We ran optB88-vdW//r2SCAN+rVV10 on the reaction Ru(tmm)(CO)3 → Ru(tmm)(CO)2* + CO* (Ru(tmm)(CO)3 = tricarbonyl(trimethylenemethane)ruthenium) on bare Cu(100) (1.01 nm² cell) (remark: r2SCAN+rVV10 missed its lab check on barriers; a higher saddle may lie on the way; the adsorbed molecule has a nearly broken bond) and found that its Ea from the adsorbed state is 0.89 eV. When the reaction MoO2Cl2 → MoO2Cl2* (in which the surface's Ge-Ge bond parts) on Ge(100)-(2×1), with one H on each dimer atom (1.28 nm² cell) is calculated with HSE06-D3(BJ)//r2SCAN+rVV10 (remark: r2SCAN+rVV10 missed its lab check on barriers), the Ea from the adsorbed state is 1.38 eV and the apparent barrier (transition state vs. separated reactants) is 0.71 eV. When the reaction C3H9Si* → CH3* + C2H6Si* at a full inhibitor layer of (dimethylamino)trimethylsilane (bound by SiMe3(NMe2) → SiC3H9* + C2H6N*; 1.2 per nm²) on W(110)-(2×1)-O (0.5 ML, threefold hollow sites) (1.70 nm² cell) is calculated with r2SCAN+rVV10 (remark: this method missed its lab check on layers' densities and losses), the ΔE‡ is 1.88 eV. We ran rev-vdW-DF2//r2SCAN+rVV10 on the reaction O-H* + MoO2Cl2 → O-MoO2Cl* + HCl on rutile SnO2(110), hydroxylated (terminal OH: 4.7 nm⁻², bridging OH: 4.7 nm⁻²) (1.29 nm² cell) (remark: r2SCAN+rVV10 missed its lab check on barriers; sensitive to the slab's thickness) and found that its Ea from the adsorbed state is 0.71 eV and its apparent barrier (transition state vs. separated reactants) is 0.03 eV. We ran rev-vdW-DF2//r2SCAN+rVV10 on the reaction MoO2Br* + H2 → MoHOBr(OH)* on Cu2O(100) terminated by 5.6 bridging OH per nm² (native Cu oxide model) with the chemisorbed product of MoO2Br2 at O-H*, namely O-MoO2Br*, after HBr is eliminated (1.43 nm² cell) (remark: not checked against measurements; a lower path may exist; the path was followed in a higher electronic state) and found that its Ea from the adsorbed state is 1.52 eV and its apparent barrier (transition state vs. separated reactants) is 1.41 eV. We ran rev-vdW-DF2//r2SCAN+rVV10 on the reaction C4H9S* → C4H8 + S* + H* at a full inhibitor layer of butanethiol (bound by BuSH + NH2* → C4H9S* + NH3; 3.8 per nm²) on aminated monoclinic HfO2(001), with 3.8 bridging NH2 and 3.8 bridging OH per nm² (1.06 nm² cell) (remark: r2SCAN+rVV10 missed its lab check on layers' densities and losses; a higher saddle may lie on the way; other bonds change too; the slab has a lower form) and found that its ΔE‡ is 2.85 eV. We ran r2SCAN+rVV10 on the reaction Ru(PhEt)(Et-chd) → RuC8H12* + C8H10* (and then C8H10 leaves to the gas; Ru(PhEt)(Et-chd) = (1-ethyl-1,4-cyclohexadiene)(ethylbenzene)ruthenium) on amorphous Ta2O5 with 4.7 OH/nm² (1.27 nm² cell) (remark: this method missed its lab check on barriers; a lower path may exist; crowded by its periodic images; one patch of a glass that a learned potential made; the saddle may be that of another motion; the slab has a lower form) and found that its Ea from the adsorbed state is 1.76 eV and its apparent barrier (transition state vs. separated reactants) is 0.28 eV. We ran optB88-vdW//r2SCAN+rVV10 on the reaction Mo(CO)2(NO)* + H2 → MoH(CO)2(NO)* + H* (with that H on an atom that held the fragment) on amorphous TiO2 with 4.1 OH per nm², carrying the product of O-H* + Mo(MeCp)(CO)2(NO) → O-Mo(CO)2(NO)* + MeCpH (1.46 nm² cell) (remark: not checked against measurements; one patch of a glass that a learned potential made) and found that its Ea from the adsorbed state is 1.03 eV, its apparent barrier (transition state vs. separated reactants) is 0.69 eV and its reaction energy from the separated reactants to the adsorbed products is -0.20 eV. When the reaction Mo(PhEt)(PhEt·H)* + H2 → MoH(PhEt)* + PhEt·H2 on β-Si3N4(0001) with 6.0 OH and 6.0 NH per nm², carrying the product of O-H* + Mo(PhEt)2 → O-Mo(PhEt)(PhEt·H)* (1.50 nm² cell) is calculated with HSE06-D3(BJ)//r2SCAN+rVV10 (remark: not checked against measurements; a higher saddle may lie on the way; a lower path may exist; the reference surface relaxed to a lower form; the slab has a lower form; the surface rearranged as it relaxed), the Ea from the adsorbed state is 1.07 eV and the apparent barrier (transition state vs. separated reactants) is 0.98 eV. When the reaction Ge-H* + Si3H8 → Ge-SiH(SiH3)2* + H2 on Si0.5Ge0.5(100)-(2×1), with one H on each dimer atom (1.22 nm² cell) is calculated with ωB97M-V//r2SCAN+rVV10 (remark: r2SCAN+rVV10 missed its lab check on barriers; one random arrangement of the alloy), the Ea from the adsorbed state is 2.22 eV and the apparent barrier (transition state vs. separated reactants) is 1.59 eV. When the reaction Hf(NMe2)4 → Hf(NMe2)3* + NMe2* (Hf(NMe2)4 = tetrakis(dimethylamido)hafnium) on bare Ir(111) slab (1.02 nm² cell) is calculated with RPBE//r2SCAN+rVV10 (remark: r2SCAN+rVV10 missed its lab check on barriers; crowded by its periodic images; the saddle may be that of another motion), the Ea from the adsorbed state is 0.70 eV and the apparent barrier (transition state vs. separated reactants) is 0.63 eV. When the reaction N-H* + HfCp(NMe2)3 → N-Hf(C5H5)(NMe2)2* + HNMe2 (HfCp(NMe2)3 = (cyclopentadienyl)tris(dimethylamido)hafnium) on NH2-covered SiO2(101) in the α-cristobalite phase with an areal density of 4.9 NH2/nm² (1.63 nm² cell) is calculated with r2SCAN+rVV10 (remark: this method missed its lab check on barriers; the slab has a lower form; the surface is metastable, as it has a lower form), the Ea from the adsorbed state is 0.55 eV and the apparent barrier (transition state vs. separated reactants) is -0.36 eV. We ran r2SCAN+rVV10 on the reaction MoOCl4 → MoCl4* + O* on Si(100)-(2×1) with one Si–NH2 and one Si–H per dimer and all Si–NH2 sites along the same edge of the row (1.18 nm² cell) (remark: this method missed its lab check on barriers; an electron probably moves on adsorption) and found that its Ea from the adsorbed state is 0.94 eV. We ran rev-vdW-DF2//r2SCAN+rVV10 on the reaction N-H* + MoF6 → N-MoF5* + HF on θ-TaN(0001) terminated by a full layer of NH at the next N sites (0.89 nm² cell) (remark: r2SCAN+rVV10 missed its lab check on barriers; includes a rearrangement of the surface; its electronic state is in doubt) and found that its Ea from the adsorbed state is 1.16 eV. When the reaction [CH3O3S]* + MoO2Cl2 → Cl* + [CH3O3S]MoO2Cl* at a full inhibitor layer of methanesulfonic acid (bound by MeSO3H → CH3SO3* + ½ H2; 5.6 per nm²) on TiN(100) (clean surface) (1.78 nm² cell) is calculated with rev-vdW-DF2//r2SCAN+rVV10 (remark: not checked against measurements; from a constrained structure, not a true saddle; its electronic state is in doubt), the Ea from the adsorbed state is 4.64 eV. We ran optB88-vdW//r2SCAN+rVV10 on the reaction O-H* + Ru(EtCp)2 → O-Ru(EtCp)* + EtCpH (Ru(EtCp)2 = bis(ethylcyclopentadienyl)ruthenium) at a full inhibitor layer of aniline (bound by aniline + OH* → C6H6N* + H2O; 4.3 per nm²), less one molecule per cell, on amorphous InGaZnO4 with 6.9 OH per nm² (1.16 nm² cell) (remark: not checked against measurements; a spectator ligand has slipped on or left its metal; crowded by its periodic images; from a constrained structure, not a true saddle; one patch of a glass that a learned potential made; the slab has a lower form) and found that its Ea from the adsorbed state is 3.29 eV. We ran optB88-vdW//r2SCAN+rVV10 on the reaction MoCl5 → MoCl4* + Cl* at a full inhibitor layer of (dimethylamino)trimethylsilane (bound by SiMe3(NMe2) → SiC5H14N* + ½ H2; 0.9 per nm²) on NiSi(010) (bare, space group Pnma, shortest axis b) (1.13 nm² cell) (remark: not checked against measurements; an unconfirmed saddle; the slab has a lower form) and found that its Ea from the adsorbed state is 0.23 eV. We ran r2SCAN+rVV10 on the reaction Ru(CO)3(dmbd·H)* + H2 → RuH(CO)3* + dmbd·H2 on amorphous WO3 with 4.1 OH per nm² (a model of tungsten's native oxide), carrying the product of O-H* + Ru(dmbd)(CO)3 → O-Ru(CO)3(dmbd·H)* (1.46 nm² cell) (remark: not checked against measurements; a higher saddle may lie on the way; one patch of a glass that a learned potential made) and found that its Ea from the adsorbed state is 1.15 eV and its apparent barrier (transition state vs. separated reactants) is 1.05 eV. We ran rev-vdW-DF2//r2SCAN+rVV10 on the reaction CCTBA → Co2(CO)5(C6H10)* + CO* (CCTBA = dicobalt hexacarbonyl tert-butylacetylene) on bare Co(0001) slab (1.47 nm² cell) (remark: r2SCAN+rVV10 missed its lab check on barriers; from a constrained structure, not a true saddle) and found that its Ea from the adsorbed state is 0.36 eV and its apparent barrier (transition state vs. separated reactants) is -4.02 eV. We ran rev-vdW-DF2//r2SCAN+rVV10 on the reaction MoO2Cl2 → MoOCl* + O* + Cl* (in which further bonds part too) on W-terminated WC(0001), bare (0.88 nm² cell) (remark: r2SCAN+rVV10 missed its lab check on barriers; a bond of the adsorbed molecule is much longer than in the gas; a lower path may exist; a lower, reacted state exists; a structure isn't fully relaxed; other bonds change too) and found that its Ea from the adsorbed state is 0.98 eV. We ran r2SCAN+rVV10 on the reaction Ru(EtCp)(dmpd) → C14H19Ru* + H* (by C-H scission; Ru(EtCp)(dmpd) = (2,4-dimethylpentadienyl)(ethylcyclopentadienyl)ruthenium) on clean (001) surface of C54-TiSi2 (1.57 nm² cell) (remark: this method missed its lab check on barriers; a higher saddle may lie on the way; the adsorbed molecule has a nearly broken bond; the slab has a lower form) and found that its Ea from the adsorbed state is 0.90 eV. When the reaction MoF6 → MoF5* + F* at a full inhibitor layer of aniline (bound by aniline → C6H6N* + ½ H2; 2.6 per nm²) on bare Mo(110) (1.54 nm² cell) is calculated with r2SCAN+rVV10 (remark: not checked against measurements; the adsorbed precursor is ionized, so this holds only at about one per cell; the inhibitors move aside, over an unknown barrier), the Ea from the adsorbed state is 0.99 eV. When the reaction [C4H9S]* + MoCl5 → Cl* + [C4H9S]MoCl4 at a full inhibitor layer of butanethiol (bound by BuSH + OH* → C4H9S* + H2O; 3.8 per nm²), less one molecule per cell, on model ruthenium native oxide, disordered RuO2 on Ru(0001), OH density 3.8 per nm² (1.57 nm² cell) is calculated with r2SCAN+rVV10 (remark: not checked against measurements; from a constrained structure, not a true saddle; one patch of a glass that a learned potential made; the adsorbed precursor is ionized, so this holds only at about one per cell; the reference layer relaxed to a lower form), the Ea from the adsorbed state is 0.22 eV. We ran optB88-vdW//r2SCAN+rVV10 on the reaction Ru(EtCp)* + H2 → RuH* + EtCpH on amorphous Al2O3 with 7.2 OH per nm² after the reaction O-H* + Ru(EtCp)(NC4H4) → O-Ru(EtCp)* + pyrrole (1.11 nm² cell) (remark: not checked against measurements; from a constrained structure, not a true saddle; one patch of a glass that a learned potential made; the precursor's own reaction is doubtful; the reference surface relaxed to a lower form; the slab has a lower form) and found that its Ea from the adsorbed state is 0.85 eV and its apparent barrier (transition state vs. separated reactants) is 0.68 eV.